{"compound": "CaFr2At4", "space_group": "I4/mmm, tetragonal", "method": "r2SCAN + spin-orbit coupling", "valence spin splitting [meV]": 0.00, "valence spin splitting coefficient α [eV Å]": 0.00, "conduction spin splitting [meV]": 0.00, "conduction spin splitting coefficient α [eV Å]": 0.00}
{"compound": "CdTl2Cl2F2", "space_group": "I4/mmm, tetragonal", "method": "r2SCAN + spin-orbit coupling", "valence spin splitting [meV]": 0.00, "valence spin splitting coefficient α [eV Å]": 0.00, "conduction spin splitting [meV]": 0.00, "conduction spin splitting coefficient α [eV Å]": 0.00}
{"compound": "Fr2SiS3", "space_group": "C2/m, monoclinic", "method": "r2SCAN + spin-orbit coupling", "valence spin splitting [meV]": 0.00, "valence spin splitting coefficient α [eV Å]": 0.00, "conduction spin splitting [meV]": 0.00, "conduction spin splitting coefficient α [eV Å]": 0.00}
{"compound": "Ca3SrBa2Te6", "space_group": "C2/m, monoclinic", "method": "r2SCAN + spin-orbit coupling", "valence spin splitting [meV]": 0.00, "valence spin splitting coefficient α [eV Å]": 0.00, "conduction spin splitting [meV]": 0.00, "conduction spin splitting coefficient α [eV Å]": 0.00}